At the LDA level, scandium aluminate (space group P6_3/mmc) shows a K0 of 220 GPa. As measured, ScAlO3 (orthorhombic perovskite, Pnma) has a bulk modulus of 218 GPa (298 K). According to PBE, In2CO (space group P3m1) has a K0 of 96 GPa. According to PET-MAD-S 1.6 (machine-learned potential), SrMg2Pb (space group P4/mmm) (remark: doubtful: it relaxed to a cell whose proportions differ from the given one's by over 8%) has a K0 of 28 GPa. According to PET-OMat-S (machine-learned potential), ZrTiCr2Fe2 (space group Amm2) has a K0 of 146 GPa. According to PBEsol, Zr2HfCN2 (space group I4/mmm) has a K0 of 264 GPa. According to PBE, Ag2LiScF6 (space group Fm-3m) (at p = 6 GPa) has a K0 of 87 GPa. According to PET-OMat-S (machine-learned potential), ordered Mg0.25Hg0.75S (space group Pm) has a K0 of 51 GPa. At the PET-OMat-S (machine-learned potential) level, TiSiC2 (space group P6_3mc) shows a K0 of 180 GPa. At the MEAM (force field) level, MnCoNi6 (space group Pmm2) shows a K0 of 187 GPa. According to PBE, L12 Ni3Ga (in the Ni3Si lattice) has a K0 of 245 GPa. At the PBE level, ordered Si0.75Ge0.25O2 (space group Cmmm) shows a K0 of 253 GPa. According to AM05, Mg2TiSiO6 (space group Cm) has a K0 of 112 GPa. At the PBE level, ordered In0.5Ga0.5N (space group P-4m2) shows a K0 of 142 GPa. According to LDA, ordered AlP0.5As0.5 (space group Pmn2_1) has a K0 of 82 GPa. According to PBE, Sr2ZrSnO6 (space group P4/mmm) has a K0 of 148 GPa. According to PET-OMat-S (machine-learned potential), ordered Sn0.1Si0.4Ge0.5 (space group Cm) has a K0 of 64 GPa. According to PBE, ordered AlP0.75As0.25 (space group Cm) has a K0 of 79 GPa. At the PBE level, face-centered cubic gold shows a K0 of 146 GPa. Experimentally, it has a bulk modulus of 173.2 GPa (298 K, isothermal). At the PBEsol level, AuCu3-type LaTl3 shows a K0 of 50 GPa. According to PBEsol, Ba2ScSbO6 (space group P4/mmm) has a K0 of 142 GPa. According to PET-OMAD-S (machine-learned potential), K4PCl (space group R-3m) has a K0 of 10 GPa. At the SevenNet-0 (machine-learned potential) level, LiAgF2 (space group P4/mmm) shows a K0 of 54 GPa. According to PBE, Cd2TiO4 (space group Pbam) has a K0 of 139 GPa. According to PBEsol, ordered MgS0.5Se0.5 (space group R3m) has a K0 of 53 GPa. At the PBE level, ordered Ge2.5Si0.5N4 (space group F-43m) shows a K0 of 228 GPa. At the r2SCAN level, SrPt2 (space group Fd-3m) shows a K0 of 128 GPa. According to PET-MAD-S 1.6 (machine-learned potential), Ru4Pb3Si (space group R3) has a K0 of 114 GPa. According to PET-MAD-S 1.6+D3(BJ) (machine-learned potential), CaSrF2I2 (space group R-3m) has a K0 of 23 GPa. At the PET-OMat-S (machine-learned potential) level, Ba2Pd4PSi3 (space group P4mm) shows a K0 of 77 GPa. According to r2SCAN, half-Heusler yttrium palladium bismuthide has a K0 of 86 GPa. At the PET-MAD-S 1.6 (machine-learned potential) level, NaZrAl4 (space group Pm) shows a K0 of 67 GPa. According to LDA, Al2BiAs (space group P-4m2) has a K0 of 57 GPa.